DFT results

1. rock-salt titanium monocarbide, -2% [001] uniaxial strain: MEAM (force field) lowest zone-center optical phonon frequency (negative if imaginary) 670.3 cm^-1
2. BaSrPd4Sb4 [C2/m]: PET-OMAD-S (machine-learned potential) lowest zone-center optical phonon frequency (negative if imaginary) 38.09 cm^-1